Computed values

compound	symmetry	method	unscreened Drude plasma energy [eV]	smallest principal Drude plasma energy ħω_p [eV]	lowest plasmon energy [eV]	solar energy absorption of an opaque layer [%]	visible light transmittance of a 10 nm film [%]	width of the hyperbolic region [eV]
La4IrSn2	No. 12	DFT (r2SCAN)	2.32	1.99	11.92	50	29	0.00